Calculated properties

monoclinic CsBe$_{2}$InF$_{8}$ in C2/m, No. 12 | DFT (r2SCAN) | average net Bader charge per Cs atom: 0.95 e | average net Bader charge per Be atom: 1.78 e | average net Bader charge per In atom: 2.25 e | average net Bader charge per F atom: -0.85 e
NH4Ni(HCO2)Cl2 in C2/c | r²SCAN+U+rVV10 | Weiss temperature: 6.3 K
Ta6W5Rh in Immm | DFT (r2SCAN) (remark: metallic, and in good metals electrons carry most of the heat) | K/G: 2.42 | longitudinal acoustic velocity: 4.78 km/s | transverse speed of sound: 2.47 km/s | average sound velocity: 2.76 km/s | characteristic Debye temperature Θ: 322 K | minimum lattice thermal conductivity: 0.83 W m⁻¹ K⁻¹
tetragonal PdAl$_{5}$ in I4/mcm, No. 140 | DFT (r2SCAN) (remark: metallic, and in good metals electrons carry most of the heat) | electronic part of the thermal conductivity at room temperature derived from the electrical resistivity via the W–F law: 44 W m⁻¹ K⁻¹ | K/G: 1.89 | longitudinal acoustic velocity: 6.60 km/s | transverse speed of sound: 3.68 km/s | average sound velocity: 4.09 km/s | characteristic Debye temperature Θ: 476 K | minimum lattice thermal conductivity: 1.2 W m⁻¹ K⁻¹
triclinic C$_{9}$H$_{13}$N$_{4}$NdO$_{9}$ in P$\bar{1}$, No. 2 | r²SCAN+rVV10 | average net Bader charge per Nd atom: 2.39 e | average net Bader charge per C atom: 0.49 e | average net Bader charge per O atom: -1.28 e | average net Bader charge per N atom: -0.47 e | average net Bader charge per H atom: 0.51 e
rhombohedral ScVMn$_{4}$ in R3m, No. 160 | DFT (r2SCAN) | reflectance (λ = 450 nm): 52 % | reflectance (λ = 550 nm): 57 % | reflectance (λ = 633 nm): 57 % | reflectance (λ = 650 nm): 56 %
monoclinic Na$_{2}$LiTlF$_{6}$ in P2$_{1}$/c, No. 14 | r²SCAN shifted to the HSE06 gap | refractive index for 589 nm light polarised parallel to the b-axis: 1.50 | refractive index n at 28° from [100] (λ = 589 nm): 1.51 | refractive index n for 589 nm light polarised at 60° to the c axis: 1.52
Ba2ScSbO6 in Fm-3m | DFT (r2SCAN) | dE_g/dP: 59.6 meV/GPa | theoretical derivative of the band gap with respect to ln V: -9.17 eV | theoretical change in the smallest direct energy gap per unit volumetric strain: -9.22 eV | hydrostatic bulk modulus: 154 GPa
Y5CoTe2 in Pnma | r²SCAN+rVV10 | number of 4d electrons per yttrium atom in filled states: 2.2 | occupied Y 4d band centre relative to E$_{F}$: -1.91 eV | number of 3d electrons per cobalt atom in filled states: 7.8 | occupied Co 3d band centre relative to E$_{F}$: -1.96 eV | number of 5s electrons per tellurium atom in filled states: 1.6 | occupied Te 5s band centre relative to E$_{F}$: -12.79 eV
Ti2VMo in Fm-3m | DFT (r2SCAN) | ε$_{2}$ at 0.5 eV excluding the intraband (Drude) term: 66 | ε$_{2}$ at 0.75 eV excluding the intraband (Drude) term: 35 | ε$_{2}$ at 1 eV excluding the intraband (Drude) term: 41 | ε$_{2}$ at 1.25 eV excluding the intraband (Drude) term: 31 | ε$_{2}$ at 1.5 eV excluding the intraband (Drude) term: 27 | ε$_{2}$ at 2 eV excluding the intraband (Drude) term: 20
orthorhombic Gd$_{3}$GaS$_{6}$ in Cmc2$_{1}$, No. 36 | hybrid DFT (HSE06) | theoretical energy band gap: 3.05 eV
Na2SiN2 in Ibam | DFT (r2SCAN) | principal component of the electric field gradient at the nitrogen site: 1.96 ×10²¹ V/m² | N quadrupolar asymmetry parameter η$_{Q}$: 0.36 | N quadrupolar coupling constant C$_{Q}$ (absolute value): 0.967 MHz | highest ν$_{NQR}$(N): 0.811 MHz